Calculated properties

formula; space group; case; theory; remark; result
gas-phase reaction CH3CH2CH3 → C2H5 + CH3; -; -; ωB97M(2)//PBE0-D3(BJ); -; 298 K enthalpy of reaction 378.3 kJ mol⁻¹
H-covered Ge(111); -; "reaction SiH4(g) + H* → SiH3* + H2(g) (exchange with a surface group; the molecule's Si atom gives one of its own H atoms to the leaving group, and takes the surface's) at a surface Ge atom, 1.25 nm² cell"; r2SCAN+rVV10; -; "Si-Ge bond length of the newly formed bond in the product 2.38 Å; Si-H bond length of the newly formed bond in the product 1.49 Å"
Ga-Zn-O in the amorphous phase (Ga:Zn at. ratio 1:1); -; "Zn atom (neighbours O at 1.88, 1.89 and 1.96 Å; nearest metal Ga at 2.89 Å; 3.06 Å from the defect) at an O vacancy (charge +2; the missing O was bonded to 2 Ga and 2 Zn; nearest metals Ga at 2.5 Å, Zn at 2.6 Å, Zn at 3.0 Å, Ga at 3.1 Å and Zn at 3.1 Å)"; DFT-r2SCAN; "not checked against measurements; a learned potential made the glass; without the cell's charged background, about 0.2 eV higher per unit of positive charge; with the core hole its sign may differ"; "initial-state Zn 1s binding energy relative to the average for zinc in the defect-free film 1.25 eV; Zn 1s binding energy shift without final-state effects, relative to the same atom in the absence of the defect 0.95 eV"
reaction CH3C(O)OOH + [Si(OH)3(SiH2BH3)]⁻ → CH3COOH + [Si(OH)3(OSiH2BH3)]⁻ in aqueous solution; -; 1 M undissociated species in pure water, implicit solvent only; ωB97M-V/SMD//B3LYP-D4; checked against only a few measurements; "reaction Gibbs energy ΔrG at 25 °C -549.6 kJ mol⁻¹; change in electronic energy on reaction -561.9 kJ mol⁻¹"
monoclinic O2Zr; -; Hg_Zr center, net spin moment: 0 μB for charge +2, 1 μB for charge +1; DFT-r2SCAN; "the host itself traps this carrier about as well; this method missed its lab check"; "(+1/+2) CTL above the VBM 0.11 eV; (+1/+2) CTL below the CBM 4.04 eV"
gaseous ZrBr2; -; name: zirconium dibromide; r2SCAN-D4//ωB97X-D3(BJ); "not checked against measurements; a ground state's spin is unsure"; "adiabatic electron affinity 1.19 eV; negative-ion vertical detachment energy 1.23 eV"
gas-phase reaction MoO2(acac)2 + H2 → MoO2H(acac) + Hacac; -; acac: acetylacetonato; ωB97M-V//PBE0-D3(BJ); not checked against measurements; "single-step enthalpy barrier at 298 K from separated reactants 152.1 kJ mol⁻¹; one-step Gibbs free energy barrier at 298 K and 1 bar relative to the separated reactants 183 kJ mol⁻¹; one-step Gibbs free energy barrier at 500 K and 1 bar relative to the separated reactants 206 kJ mol⁻¹; one-step Gibbs free energy barrier at 700 K and 1 bar relative to the separated reactants 229 kJ mol⁻¹"
product complex of the gas-phase ligand exchange Cu(iPr-amd) + Zn(C2H5)2 → Cu(C2H5) + Zn(iPr-amd)(C2H5); -; "singlet; iPr-amd: N,N'-diisopropylacetamidinate"; ωB97X-D3(BJ); -; "Cu-N bond length (bond that breaks during the reaction) 1.91 Å; Mayer bond index of the Cu-N bond that the reaction cleaves 0.59; Zn-C bond length (bond that breaks during the reaction) 2.49 Å; Mayer bond index of the Zn-C bond that the reaction cleaves 0.25; Cu-C internuclear distance for the bond formed in going from reactants to products 1.95 Å; Cu-C MBO (bond formed on reaction) 0.81"
the gas-phase reaction NbCl5 → NbCl4 + Cl; -; -; r2SCAN-D4//PBE0-D3(BJ); not checked against measurements; 298 K enthalpy of reaction 304.2 kJ mol⁻¹
amorphous InGaZnO4; -; "Zn atom (bonded to 4 O; 2.46 Å from the defect) at interstitial H (charge -1; as H on metal; nearest metals Zn at 1.7 Å, Zn at 1.8 Å, In at 2.2 Å, Zn at 2.5 Å and In at 3.2 Å)"; LAK on r2SCAN geometries; "such values missed their lab check; a learned potential made the glass; usually not the lowest form at this charge"; nuclear quadrupole coupling constant C_Q of ⁶⁷Zn -12.5 MHz
reaction Mo(N(CH3)2)* + H* → Mo* + HN(CH3)2* on Mo/N-terminated β-Mo2N(001); -; -; optB88-vdW//rev-vdW-DF2; this method puts whole depositions too far uphill; reaction energy for separately adsorbed reactants and products 0.56 eV
Si0.5Ge0.5(100)-(2×1), with one Cl on each dimer atom, after adsorbing 13.1 O per nm²; -; 1.23 nm² cell; r2SCAN+rVV10; "a rebuilt layer, which a real surface needn't reach; one random arrangement of the alloy"; "mean Bader charge before the modification, lifted surface Ge bonded to 1 O of the added atoms 0.44 e; average Bader charge after modification on lifted surface Ge bonded to 1 added O 1.26 e"
elementary step CH3NC(CH3)NCHO* + * → CH3NC(CH3)NCO* + H* on Cu(111); -; -; optB88-vdW//rev-vdW-DF2; the same calculation in rev-vdW-DF2 missed its lab check; activation barrier relative to the adsorbed reactant 1.35 eV
gaseous MoMe(CO)⁻; -; anion of: carbonyl(methyl)molybdenum; ωB97M-V//ωB97X-D3(BJ); a ground state's spin is unsure; ground-state spin multiplicity (2S + 1) 5
amorphous SiO2 with one OH group per six Si atoms (Si36O75H6 model); -; one CO2 molecule, energetically preferred site in one glass model, centered 3.02 Å from the nearest atom of the unperturbed network, closest approach O–O at 2.83 Å, guest at rest; r2SCAN+rVV10; the glass is a bond-switching model; "net Bader charge on the molecule -0.02 e; greatest distance between bonded atoms of the molecule 1.170 Å; max. glass-atom displacement 0.98 Å; distortion energy of the glass matrix 0.06 eV"
cubic InP; F-43m, No. 216; sheared along [11-2] on the (111) plane with hydrostatic pressure held at 4 GPa, remaining stresses relaxed, stress and strain referenced to the hydrostatically compressed crystal; HSE06 on r2SCAN geometries; not checked against measurements; ideal shear strength τ_max (estimated at the strain where the r2SCAN stress peaks) 4.47 GPa